Simulation summary

formula; symmetry; system; theory; remark; result
MgCdGe; F-43m; -; r²SCAN+D3(BJ)-ATM+SOC; -; calculated bandgap 0.00 eV
Ti2SiBiTe2; P-4m2; -; HSE06+D3(BJ); -; calculated bandgap 0.00 eV
C18H12N2Se2; P-1; at 4 gigapascals; LDA; -; average DOS within approximately ±0.4 eV of the Fermi level 0.056 states/eV per atom
Na2H11PO8; Pmn21; +1.5% [100] uniaxial strain; PBEsol+D3(BJ); -; calculated bandgap 5.46 eV
Gd3InO; Pm-3m; -; r²SCAN; -; ΔHf -1.53 eV per atom
Zn8SSe2Te5; Pmm2; -; GAM; -; calculated minimum direct band gap 0.981 eV
CoNiRhSe4; Cm; -; HSE06; -; calculated bandgap 0.00 eV
Ga3AlBAs5; R3m; in the Ga3AlBP5 lattice; HSE06; -; calculated bandgap 0.96 eV
NiAuAgIn; F-43m; -; r²SCAN; -; mean atomic volume 16.4 Å³ per atom
Mn3Fe3PtCo; P4mm; -; PBEsol; doubtful; "average DOS within approximately ±0.2 eV of the Fermi level 1.191 states/eV per atom; spin polarization ratio near the Fermi energy 5.58 %; largest on-site spin moment 1.851 μB"
Sr2ZrPd3Sb4; P-4m2; -; optPBE-vdW; -; average DOS within approximately ±0.2 eV of the Fermi level 0.420 states/eV per atom
carbon disulfide (CS2); Cmce; at 1 gigapascals; HSE06+D3; -; mean atomic volume 25.0 Å³ per atom
GaGeTe3; P-31m; -; rev-vdW-DF2; -; mean atomic volume 30.0 Å³ per atom
ScSnIO6; P312; -; mBJ; -; CBM effective mass 0.63 mₑ
ordered BaI1.5Br0.5; P-3m1; -; r²SCAN; doubtful: two programs disagree under PBEsol; calculated minimum direct band gap 3.049 eV
Ga5Al3Se7S; P3m1; -; rev-vdW-DF2; -; CBM effective mass 0.20 mₑ
Al3MoRu2; P4/mmm; -; r²SCAN; -; mean atomic volume 13.9 Å³ per atom
CdZn5S6; R3; +4.5% uniaxial strain along [11-20], other dimensions held; r²SCAN; -; CBM effective mass 0.18 mₑ
AgInSn; C2/m; -; HSE06; doubtful: it includes the strain energy of another functional's geometry; ΔHf 0.10 eV per atom
BaCa3Ge4O12; Pm; -2.4% biaxial strain in the (100) plane; rigid-ion Morse (force field); doubtful; "total energy per atom referenced to zero strain 17.98 meV atom⁻¹; mean in-plane stress (negative in compression) -11.41 GPa"
KNaBeGeI6; R3; -; PET-MAD-S 1.6+D3(BJ) (machine-learned potential); -; mean atomic volume 39.9 Å³ per atom
LiSeAsS; Cm; ε_biax = +0.5% in the (100) plane; PBEsol; -; "reciprocal of the direction-averaged inverse hole effective mass 0.223 mₑ; median optical transition energy 1.135 eV"
BaRhSO6; P312; -; PBEsol; doubtful: the average over energy may be far from the value at the Fermi level itself, and can even change the other way; average DOS within approximately ±0.2 eV of the Fermi level 0.542 states/eV per atom
SrZnYTaO6; F-43m; -; PBEsol+U; -; calculated minimum direct band gap 3.145 eV